[r2SCANh] trigonal SrInGeH in P3m1, trigonal: total magnetic moment per atom = 0.0 μB/atom
[r2SCAN+rVV10] tetragonal intermetallic FeCoPt2 in P4/mmm, tetragonal: total magnetic moment per atom = 1.5 μB/atom
[DFT (r2SCAN)] hexagonal SrCo3B2 (strontium cobalt boride) in P6/mmm, hexagonal: total magnetic moment per atom = 0.0 μB/atom
[DFT (PBEsol)] monoclinic Co3GeSi2 in P21, monoclinic: total magnetic moment per atom = 0.0 μB/atom
[DFT (r2SCAN)] TiH in Fm-3m: total magnetic moment per atom = 0.0 μB/atom
[DFT (PBE)] tetragonal intermetallic NaLiIr2Ga4 in P4/mmm, tetragonal: total magnetic moment per atom = 0.0 μB/atom
[DFT (r2SCAN)] tetragonal NaTl2InSe4 (sodium thallium indium selenide) in I422, tetragonal: total magnetic moment per atom = 0.0 μB/atom
[r2SCAN+U] cubic Fe2BO4 in Fd-3m, cubic: total magnetic moment per atom = 1.3 μB/atom
[DFT (PBE)] rhombohedral intermetallic Ti3Ta4Ru7 in R-3m, rhombohedral: total magnetic moment per atom = 0.0 μB/atom
[DFT (r2SCAN)] cubic intermetallic Mn3Ga in Pm-3m, cubic (remark: the magnetic order is undecided): total magnetic moment per atom = 0.0 μB/atom [lab value: Mn3Ga (D022, I4/mmm): saturation moment per atom = 0.26 μB]
[DFT (r2SCAN)] rhombohedral intermetallic Zr2Co3Ga in R-3m, rhombohedral: total magnetic moment per atom = 0.0 μB/atom
[DFT (PBE)] hexagonal Ag2Se (silver selenide) in P63/mmc, hexagonal: total magnetic moment per atom = 0.0 μB/atom
[r2SCAN+rVV10] orthorhombic Cs2TlSrBr5 (cesium thallium strontium bromide) in Cmc21, orthorhombic: total magnetic moment per atom = 0.0 μB/atom
[DFT (r2SCAN)] monoclinic Pr5Ru2O12 (praseodymium ruthenium oxide) in C2/m, monoclinic (remark: 4f moments left out): total magnetic moment per atom = 0.0 μB/atom
[DFT (r2SCAN)] hexagonal Ba6Zn5Ga5Si2 (barium zinc gallium silicide) in P-6m2, hexagonal: total magnetic moment per atom = 0.0 μB/atom
[r2SCAN+rVV10] PbSb2O6 in P-31m: total magnetic moment per atom = 0.0 μB/atom
[r2SCAN+rVV10] monoclinic KLuHf2O6 (potassium lutetium hafnium oxide) in C2/m, monoclinic: total magnetic moment per atom = 0.0 μB/atom
[DFT (r2SCAN)] MnRhPtSn in I-4m2: total magnetic moment per atom = 1.1 μB/atom
[DFT (r2SCAN)] Pd2CuSn in P4/mmm: total magnetic moment per atom = 0.0 μB/atom
[r2SCANh] orthorhombic PbBiO2Br in Cmcm, orthorhombic: total magnetic moment per atom = 0.0 μB/atom
[DFT (r2SCAN)] Li8Ba2Cd9 in R-3m: total magnetic moment per atom = 0.0 μB/atom
[DFT (r2SCAN)] tetragonal CsHg2AlF6 (cesium mercury aluminum fluoride) in P42/mmc, tetragonal: total magnetic moment per atom = 0.0 μB/atom
[hybrid DFT (HSE06)] monoclinic B2O2NH in C2, monoclinic: total magnetic moment per atom = 0.0 μB/atom
[r2SCAN+rVV10] cubic Rb2NaTmCl6 (rubidium sodium thulium chloride) in Fm-3m, cubic (remark: 4f moments left out): total magnetic moment per atom = 0.0 μB/atom